Simulation summary

ZnAlSbTe in Pmn2₁, no. 31 | the Wannier-Mott model (on r2SCAN's masses and permittivity) (remark: by the Wannier-Mott model) | theoretical exciton binding energy included in the optical gap: 0.01 eV
gallium aluminum phosphide (Ga₂AlP₃) in I4̄m2, no. 119 | the Wannier-Mott model (on r2SCAN's masses and permittivity) (remark: by the Wannier-Mott model) | theoretical exciton binding energy included in the optical gap: 0.03 eV
GeSiB5 in Cm | the Wannier-Mott model (on r2SCAN's masses and permittivity) (remark: by the Wannier-Mott model) | theoretical exciton binding energy included in the optical gap: 0.06 eV
zinc tantalum nitride (Zn₂TaN₃) in Imm2, no. 44 | the Wannier-Mott model (on r2SCAN's masses and permittivity) (remark: by the Wannier-Mott model) | theoretical exciton binding energy included in the optical gap: 0.08 eV
SrZnOTe in P6₃mc, no. 186 | the Wannier-Mott model (on r2SCAN's masses and permittivity) (remark: by the Wannier-Mott model) | theoretical exciton binding energy included in the optical gap: 0.06 eV
Sn23O44 in P2/m | the Wannier-Mott model (on r2SCAN's masses and permittivity) (remark: by the Wannier-Mott model) | theoretical exciton binding energy included in the optical gap: 0.30 eV
strontium mercury titanium oxide (SrHg₃Ti₄O₁₂) in R3, no. 146 | the Wannier-Mott model (on r2SCAN's masses and permittivity) (remark: by the Wannier-Mott model) | theoretical exciton binding energy included in the optical gap: 0.14 eV
beryllium telluride (BeTe) in F4̄3m, no. 216 | the Wannier-Mott model (on r2SCAN's masses and permittivity) (remark: by the Wannier-Mott model) | theoretical exciton binding energy included in the optical gap: 0.05 eV
indium gallium nitride (InGa₂N₃) in Cmc2₁, no. 36 | the Wannier-Mott model (on r2SCAN's masses and permittivity) (remark: by the Wannier-Mott model) | theoretical exciton binding energy included in the optical gap: 0.03 eV
Be2C in Fm-3m | the Wannier-Mott model (on r2SCAN's masses and permittivity) (remark: by the Wannier-Mott model) | theoretical exciton binding energy included in the optical gap: 0.05 eV
ilmenite-type ZnSnO₃ in R3̄, no. 148 | the Wannier-Mott model (on r2SCAN's masses and permittivity) (remark: by the Wannier-Mott model) | theoretical exciton binding energy included in the optical gap: 0.17 eV
Cs4Rb4Au7Br in P-43m | the Wannier-Mott model (on r2SCAN's masses and permittivity) (remark: by the Wannier-Mott model) | theoretical exciton binding energy included in the optical gap: 0.09 eV